Within TPSS, Ca1 Pb2 Sn1 Te4 (space group No. 123) ((001)-plane biaxial strain: +2.4%) is found to have an E_strained − E_unstrained of 12.19 meV per atom and a direction-averaged in-plane stress σ_ip (positive for tension) of 2.347 GPa.
Within PET-OMAD-S (machine-learned potential), Pb3CdTe4 (space group Pmmm) (-2% biaxial strain in the (001) plane) is found to have an E_strained − E_unstrained of 6.404 meV per atom and a direction-averaged in-plane stress σ_ip (positive for tension) of -1.669 GPa.
Cu2HgSnTe4 (space group I-42m) (+1.5% shear strain between [110] and [001]) was studied in r²SCAN+D3(BJ), where its E_strained − E_unstrained equals 0.577 meV per atom and its shear stress component equals 0.416 GPa.
orthorhombic Ag3Sn ((001)-plane biaxial strain: +2%) was studied in MACE-MPA-0 (machine-learned potential), where its E_strained − E_unstrained equals 3.472 meV per atom and its direction-averaged in-plane stress σ_ip (positive for tension) equals 1.403 GPa.
ordered AlP0.5Sb0.5 (space group No. 26) ([001] axis strained uniaxially by +1.2%) was studied in GGA-PBEsol, where its E_strained − E_unstrained equals 1.339 meV per atom and its σ (uniaxial, tension positive) equals 1.465 GPa.
Mg3 S2 Se1 Te3 Zn3 (space group No. 8) ([010] axis strained uniaxially by -2%) was studied in GAM, where its E_strained − E_unstrained equals 2.106 meV per atom and its σ (uniaxial, tension positive) equals -1.163 GPa.
ordered Cd0.5Hg0.5S (space group No. 5) ((010)-plane biaxial strain: +1.2%) was studied in r²SCAN, where its E_strained − E_unstrained equals 1.469 meV per atom and its direction-averaged in-plane stress σ_ip (positive for tension) equals 0.859 GPa.
Within optB88-vdW, ordered Hg0.5Zn0.5S (space group No. 33) (+2% biaxial strain in (001), no Poisson relaxation) is found to have an E_strained − E_unstrained of 8.070 meV per atom and a direction-averaged in-plane stress σ_ip (positive for tension) of 2.595 GPa.
Within rVV10, B20 ruthenium monosilicide ([001] axis strained by +3%, remaining dimensions unchanged) is found to have an E_strained − E_unstrained of 9.312 meV per atom and a σ (uniaxial, tension positive) of 6.973 GPa.
Within Tersoff (force field), Si5C3 (space group R3m) (+2% uniaxial strain along [0001], other dimensions held) is found to have an E_strained − E_unstrained of 6.106 meV per atom and a σ (uniaxial, tension positive) of 7.932 GPa.
Fr2AgAsCl6 (space group Fm-3m) (+2.4% biaxial strain in the (001) plane, other dimensions held) was studied in GGA-PBEsol, where its E_strained − E_unstrained equals 6.421 meV per atom and its direction-averaged in-plane stress σ_ip (positive for tension) equals 1.404 GPa.
zincblende beryllium monoxide (+3% biaxial strain in (001), no Poisson relaxation) was studied in PET-OMat-S (machine-learned potential), where its E_strained − E_unstrained equals 17.90 meV per atom and its direction-averaged in-plane stress σ_ip (positive for tension) equals 12.83 GPa.